ZnPd₆Zr (201) [No. 123] by r²SCAN => work function 4.55 eV
HfCu [Cmcm], (130) surface by r²SCAN => work function 4.05 eV
purple plague (AuAl2) [Fm-3m], (331) surface by r²SCAN => work function 4.48 eV
Pd₂Ni₁₃ (001) [No. 2] by r²SCAN => work function 4.56 eV
Ga₂La₄O (001) [No. 139] by r²SCAN => work function 2.43 eV
SnZnP₂ (0001) [No. 166] by r²SCAN+rVV10 => work function 6.07 eV
kappa-phase Mo₄Hf₉P (112̄0) by r²SCAN => work function 3.37 eV
Ta₂Zr₃Si₃C (101̄0) [No. 193] by r²SCAN => work function 4.78 eV
Pt₃NiMo₄ (122) [No. 59] by r²SCAN => work function 4.78 eV
Ba5Ge3 [P4/ncc], (102) surface by r²SCAN => work function 2.32 eV
WSi (201) [No. 198] by r²SCAN => work function 4.58 eV
Al₂Ac (103) [No. 74] by r²SCAN => work function 3.23 eV
Nb₂SrSe₄ (001) [No. 19] by r²SCAN+rVV10 => work function 1.59 eV
BiSn₂Ba (0001) [No. 166] by r²SCAN+rVV10 => work function 3.11 eV
Ni₃La (0001) [No. 166] by r²SCAN+rVV10 => work function 2.88 eV
Al₂OsFeTa₂ (201̄) [No. 11] by r²SCAN => work function 4.23 eV